DFT results

We ran our DFT code (r2SCAN) on TiN metal gate on 2.1 nm HfO2 over a 0.5 nm SiO2 interfacial layer (3 O-plane and 4 contact-plane sites vacant, 1 C and 1 O incorporated in the second plane) and found that its VT is -0.534 V, its log10 of the gate leakage current density is -0.417 A/cm² and its effective work function φ_eff is 3.66 eV.

We ran VASP (PBE) on the high-k/metal gate stack (TiC, 2.1 nm HfO2, 0.7 nm SiO2 IL) with 2 Al at the cap plane, 3 atom(s) missing from the O plane, 4 missing from the contact plane and 3 N + 1 O present in the second plane and found that its VT is 1.04 V, its log10 of the gate leakage current density is -13.5 A/cm², its number of channel carriers per unit area is 1.44e-06 10¹²/cm² and its effective work function φ_eff is 5.25 eV.

When TaC/HfO2 (2.5 nm)/SiO2 (0.5 nm) with 3 N in the oxygen plane and 1 Mo in the contact plane is calculated with VASP (PBE), the VT is 0.144 V, the log10 of the gate leakage current density is -5.14 A/cm² and the effective work function φ_eff is 4.35 eV.

We ran VASP (PBE) on the MoC/1.8 nm HfO2/0.7 nm SiO2 gate stack with a capping plane containing 2 Al and found that its VT is 0.0693 V, its log10 of the gate leakage current density is -2.89 A/cm², its number of channel carriers per unit area is 9.91 10¹²/cm² and its effective work function φ_eff is 4.27 eV.